DFT results

Q: What does DFT (r2SCAN) give for Cu₂FeSiSe₄ (I4̄2m, #121)?
A: The density is 5.20 g/cm³, the energy above competing phases is 19 meV/atom and the cohesive energy is 3.78 eV/atom.

Q: What does DFT (r2SCAN) give for NbMo₃ (Fm3̄m, #225)?
A: The density is 9.80 g/cm³, the energy above competing phases is -1 meV/atom, the cohesive energy is 5.92 eV/atom and the states at Fermi level is 0.53 per eV per atom.

Task: estimate the r2SCAN+rVV10 result for Cs₃Bi₇Se₁₂ (Cm, #8).
Answer: density 6.41 g/cm³, energy above competing phases 3 meV/atom and cohesive energy 3.10 eV/atom

Task: estimate the DFT (r2SCAN) result for CaRh₄P₃ (P4/mmm, #123).
Answer: density 7.56 g/cm³, energy above competing phases 5 meV/atom, cohesive energy 5.25 eV/atom and states at Fermi level 0.35 per eV per atom

Task: estimate the r2SCAN+rVV10 result for Cd₂ZnSe₃ (Imm2, #44).
Answer: density 5.56 g/cm³, energy above competing phases 8 meV/atom and cohesive energy 2.83 eV/atom

Q: What does r2SCAN+rVV10 give for BaMgTe2O7 (Ama2)?
A: The density is 5.74 g/cm³, the energy above competing phases is -8 meV/atom and the cohesive energy is 4.65 eV/atom.

Q: What does r2SCAN+rVV10 give for Li3GdI3Br3 (R3)?
A: The density is 4.55 g/cm³, the energy above competing phases is 35 meV/atom and the cohesive energy is 3.44 eV/atom.

Q: What does r2SCAN+U+rVV10 give for MnFe₃O₅ (Cmcm, #63)?
A: The density is 5.50 g/cm³ and the energy above competing phases is 41 meV/atom.